Calculated properties

r2SCAN run on Ni2Si (Pnma, no. 62), V_Si–S complex, S next to 9 Ni finished: S Bader charge = -0.67 e, volume of the S atom's Bader basin = 13.0 Å³
transition-state theory on RPBE//r2SCAN+rVV10 run on Ge(100)-(2×1):H,SH in which every dimer carries one SH and one H and every SH sits on the same side of the row, etch step (*Ge)2(*GeH)Ge(SH) + H2O(g) → (*Ge)(*GeH)Ge(OH)(SH) + *GeH (H2O breaking the Ge-Ge back bond), at a site where one Ge atom starts bonded to S at 2.26, Ge at 2.45, Ge at 2.46, Ge at 2.50 Å, 1.28 nm² cell (remark: r2SCAN+rVV10 missed its lab check on barriers) finished: log10 of the pseudo-first-order rate constant in s⁻¹ per free site, from the gas at 1 Torr and 25 °C = -26.9, log10 of the pseudo-first-order rate constant in s⁻¹ per free site, from the gas at 1 Torr and 250 °C = -14.6, log10 of the pseudo-first-order rate constant in s⁻¹ per free site, from the gas at 1 Torr and 600 °C = -7.9
RPBE on rescaled r2SCAN geometries run on one additional B atom incorporated in an amorphous Ti42Si8N50 matrix, in one cell, at the most stable site, with nearby atoms N 1.43, N 1.46, Si 2.06, Ti 2.39, Ti 2.76 Å away, without zero-point energy (remark: not checked against measurements; a most stable site has a host atom moved to another place, and a lower one may have been missed; a learned potential made the glass) finished: solution energy per atom at the lowest-energy site, referenced to α-rhombohedral B = -0.59 eV
rev-vdW-DF2 run on CH3CH2I* → CH3CHI* + H* on acac-precovered Ru(0001) (2.5 acac/nm²), 1.59 nm² cell, acac: acetylacetonate (remark: the barrier may be too high, as the path starts above the reactants' lowest state) finished: length of the breaking C-H bond in the transition state = 1.44 Å, magnitude of the imaginary vibrational wavenumber at the saddle point, slab kept rigid = 760 cm^-1, net Bader charge of the adsorbate at the transition state = -0.08 e, zero-point energy correction to the forward activation energy = -0.14 eV
optB88-vdW//rev-vdW-DF2 run on reaction Al(CH3CH(CH2)CH3)3* → Al(CH3CH(CH2)CH3)2* + CH3CH(CH2)CH3* on Al/Sc-terminated Al3Sc(111) precovered with 2.0 (MeCp) per nm², 2.03 nm² cell (remark: the same calculation in rev-vdW-DF2 missed its lab check on clean surfaces' barriers; the surface itself rearranges; any barrier to entering the layer is left out) finished: apparent activation barrier, referenced to the gas-phase reactant = -1.27 eV
PBEsol run on wz-Al0.67Sc0.33N alloyed with As at an anion fraction of 2.08%, stress-free, one quasi-random Al32Sc16N47As cell, uniform polarization reversal through the layered hexagonal structure (remark: not checked against measurements) finished: switching barrier Eb = 91.8 meV per formula unit, energy offset of the reversed-polarization state from the starting state, without dopant migration = 13.0 meV per formula unit, Ps = ΔP/2 along the c axis = 105.2 μC/cm²
rev-vdW-DF2 run on interstitial of H within the atomic layer of free-standing single-layer GaSe (remark: one charge is never the lowest in HSE06 (negative U); its spin or shape changed in this method; such values missed their lab check) finished: charge-state transition level (+/0) referenced to the VBM = 1.39 eV, charge-state transition level (+/0) under the CBM = 0.47 eV, (+1/0) transition level referenced to vacuum = -4.62 eV, charge-state transition level (0/-) referenced to the VBM = 0.96 eV, charge-state transition level (0/-) under the CBM = 0.91 eV, (0/-1) transition level referenced to vacuum = -5.06 eV
r2SCAN run on amorphous ternary oxide containing indium and gallium in a mole ratio of 1 to 1, O atom (bonded to 1 In and 2 Ga at 1.84 to 2.14 Å), defect-free, quenched sample 8 (remark: such values missed their lab check; a learned potential made the glass) finished: oxygen-17 quadrupolar coupling C_Q = 5.22 MHz, asymmetry parameter η of the electric field gradient tensor = 0.36
RPBE//rev-vdW-DF2 run on CHCHCCHCO on Ir(100) (remark: the same calculation in rev-vdW-DF2 missed its lab check) finished: E_f [CH4(g)/H2O(g)/H2(g) reference] = 6.21 eV
r2SCAN run on wurtzite GaN (P63mc), B on Ga's site next to Mn on Ga's site, charge +1, C1 symmetry, local vibrational mode: the 8th highest of 10, in a phonon gap finished: fraction of the mode's kinetic energy on an N atom 1.65 Å from the defect's B (larger fraction of 2 such atoms) = 0.20, mode kinetic energy fraction on the defect B = 0.20, fraction of the mode's kinetic energy on an N atom 1.67 Å from the defect's B (larger fraction of 2 such atoms) = 0.12, kinetic energy distribution (KED) fraction for the more weakly contributing of 2 N atoms located 1.65 Å from the defect B = 0.11, kinetic energy distribution (KED) fraction for the more weakly contributing of 2 N atoms located 1.67 Å from the defect B = 0.10, mode KE fraction on one nearby Mn = 0.07
RPBE on r2SCAN geometries run on AlV2C (P63/mmc, no. 194), Zn diffusion by exchange with a vacancy, on Al's site, paired with a vacancy of Al (remark: the same calculation in r2SCAN missed its lab check) finished: Ea for diffusion at constant cv = 0.77 eV
rev-vdW-DF2 with spin-orbit coupling run on bilayer of GaSe-type In2SeTe (Se-In-In-Te from the bottom) in AbbA CaaC stacking, sites lettered from the bottom, anions in capitals (remark: not checked against measurements) finished: absolute Γ-point VBM position (referenced to the vacuum above) = -4.991 eV, layer-projected weight of the valence band maximum (VBM) on layer 1 from the bottom = 99 %, layer-projected weight of the valence band maximum (VBM) on layer 2 from the bottom = 1 %, E_CBM(Γ) − E_vac (top side) = -4.514 eV, layer-projected weight of the conduction band minimum (CBM) on layer 1 from the bottom = 40 %, layer-projected weight of the conduction band minimum (CBM) on layer 2 from the bottom = 60 %